Compound	Space group	System	measured	Functional	Remark	Result
rhombohedral Cr$_{6}$W$_{7}$	R$\bar{3}$m, #166	-	-	DFT-LDA	-	N(E) within ~0.4 eV of E$_{F}$ 1.036 states/eV per atom
(1 0 0)-oriented tetragonal Zn$_{5}$NiTi$_{2}$ surface	I4/mmm, #139	film 3.8 angstroms in thickness	-	r2SCAN meta-GGA	doubtful	spin polarisation near the Fermi level -27.80 %
(1 0 0)-oriented tetragonal ordered PbS$_{0.8}$Se$_{0.2}$ surface	I4/m, #87	film 9.4 angstroms in thickness	-	DFT (PBEsol)	-	surface energy γ 0.35 J/m^2
D022 tantalum trialuminide	-	substitutional In impurity at the Ta site (InTa), substituted fraction x = 1/9	-	r2SCAN meta-GGA	-	energy of substitution 3.59 eV
monoclinic TaZr$_{2}$Te$_{6}$	C2/m, #12	-	-	r2SCAN+D3(BJ)	-	heat of formation -0.82 eV/atom
LaAu	Pnma	-	-	SCAN	-	N(E) within ~0.4 eV of E$_{F}$ 0.787 states/eV per atom
SnHfSrRaO6	F-43m	yttrium atom occupying a radium lattice site, 1 out of 4	-	PET-MAD-S 1.6 (machine-learned potential)	-	energy of substitution 0.96 eV
fluorite plutonium dioxide	-	neutral Li interstitial (Li$_\text{i}$), supercell of 24 atoms	-	PBEsol+U	doubtful	N(E) within ~0.4 eV of E$_{F}$ 0.322 states/eV per atom; spin polarisation near the Fermi level 100 %
rhombohedral MoWTa$_{2}$O$_{11}$	R3m, #160	-	-	optB88-vdW	-	atomic volume 15.4 A^3/atom
Hf2Ta4SiGe3	Amm2	-	-	r2SCAN meta-GGA	-	N(E) within ~0.4 eV of E$_{F}$ 0.291 states/eV per atom; isotropic shear modulus μ (Hill approximation) 115.1 GPa; Young's modulus (Voigt–Reuss–Hill average) 286.6 GPa; energy of mixing ΔE$_{mix}$ (reference states: HfTa$_{2}$Si$_{2}$ and HfTa$_{2}$Ge$_{2}$, both in space group P4/mbm) -0.354 meV atom⁻¹; Poisson's ratio (Voigt–Reuss–Hill average) 0.245; longitudinal sound velocity v$_{l}$ (polycrystalline) 5.110 km s⁻¹
Al$_{7}$Ta$_{6}$	-	(10$\bar{1}$1) slab, ~13 Å thick, outermost Al replaced by Si	-	HISS	-	N(E) within ~0.2 eV of E$_{F}$ 0.417 states/eV per atom
TiTaC	R3m	-	-	r2SCAN+rVV10	-	N(E) within ~0.4 eV of E$_{F}$ 0.591 states/eV per atom
orthorhombic GaIn$_{7}$P$_{4}$As$_{4}$	Pmm2, #25	neutral O interstitial (O$_\text{i}$), supercell of 32 atoms	-	CAM-B3LYP	-	theoretical widest gap in the density of states around E$_{F}$ 3.519 eV; theoretical electronic gap between occupied and empty levels 3.519 eV
tetragonal Ni$_{8}$Mo	I4/mmm, #139	neutral Mo antisite on the Ni site (MoNi) (next to 2 Mo and 10 Ni), supercell of 27 atoms	-	HSE06 hybrid DFT	-	N(E) within ~0.4 eV of E$_{F}$ 0.635 states/eV per atom
wurtzite AlAs	P63mc	-	AlAs (zinc blende, F-43m): band gap 2.15 eV (300 K, indirect)	HISS	-	theoretical energy gap 2.70 eV
(0 1 0)-oriented monoclinic Pt$_{2}$RhGe$_{4}$ surface	C2/m, #12	film 8.4 angstroms in thickness	-	vdW-DF2	-	work function 4.76 eV
NbVMn2	P4/mmm	(110) surface, 4.1 Å film	-	DFT (PBEsol)	doubtful	surface energy γ 2.80 J/m^2
trigonal WV$_{2}$	P$\bar{3}$m1, #164	-	-	v2-sregTM	-	theoretical energy gap 0.00 eV
HfZrTiS6	-	Cl_{S} (next to 2 Hf and 1 Zr) in a sheet, 5.56% Cl doping	-	HSE06 hybrid DFT	-	total magnetic moment per cell 1 μ_B
Fe7Co2	P-3m1	(10-10) surface, 3.4 Å film	-	DFT (PBEsol)	-	surface energy γ 2.94 J/m^2
hexagonal WCa$_{3}$N$_{3}$	P6$_{3}$/m, #176	-	-	N12	-	N(E) within ~0.4 eV of E$_{F}$ 0.474 states/eV per atom
(1 0 0)-oriented orthorhombic Hg$_{2}$CdSe$_{2}$Te surface	Cmc2$_{1}$, #36	film 19.8 angstroms in thickness	-	HISS	-	theoretical E$_{g}$^dir 1.326 eV
tetragonal Ni$_{4}$IrSc$_{5}$	P4/mmm, #123	-	-	HSE06 hybrid DFT	-	N(E) within ~0.2 eV of E$_{F}$ 0.459 states/eV per atom
triclinic NaBH$_{3}$	P$\bar{1}$, #2	-	-	DFT (PBEsol)	-	polycrystalline transverse sound velocity 2.746 km s⁻¹; Θ$_{D}$ (elastic) 434.8 K
Mg6ZnIn2	P-62m	(10-10) surface, 21.0 Å film	-	r2SCAN+rVV10	-	theoretical energy gap 0.00 eV
(1 1 0)-oriented tetragonal Ni$_{3}$PdPtFe$_{5}$ surface	P4mm, #99	film 5.5 angstroms in thickness	-	DFT (PBEsol)	-	magnetic moment per atom 1.75 μ_B/atom
cubic Ni$_{4}$PdPt	F$\bar{4}$3m, #216	neutral vacant Pd site (VPd), 24-atom simulation cell, with respect to the elemental phases	-	PET-OMat-S (machine-learned potential)	-	formation energy E$_{f}$ 1.82 eV
(10$\bar{1}$1)-oriented rhombohedral Al$_{6}$PtLa$_{2}$Si$_{4}$ surface	R$\bar{3}$m, #166	film 3.6 angstroms in thickness	-	r2SCAN meta-GGA	doubtful	N(E) within ~0.2 eV of E$_{F}$ 0.537 states/eV per atom
hexagonal CoNb$_{3}$Hf$_{3}$Sb$_{2}$	P$\bar{6}$2m, #189	-	-	PBEsol+DMFT	-	largest long-lived d-shell local moment in the paramagnetic state 0.084 μ_B; largest unscreened (instantaneous) d-shell local moment 1.749 μ_B; effective mass enhancement 1.112
Zr3NbC4	Cmmm	neutral H interstitial, 32-atom cell	-	HSE06 hybrid DFT	-	N(E) within ~0.4 eV of E$_{F}$ 0.194 states/eV per atom
trigonal Mo$_{3}$HfSe$_{2}$Te$_{6}$	P3m1, #156	substitutional Cl impurity at the Te site (ClTe) (site 5 of 6), substituted fraction x = 1/24	-	HSE12s	-	N(E) within ~0.4 eV of E$_{F}$ 0.237 states/eV per atom
Al3N2As	P63mc	Mg substituting for Al (next to 4 N), 1 in 24	-	DFT-LDA	doubtful: it includes the strain energy of another functional's geometry	energy of substitution -0.61 eV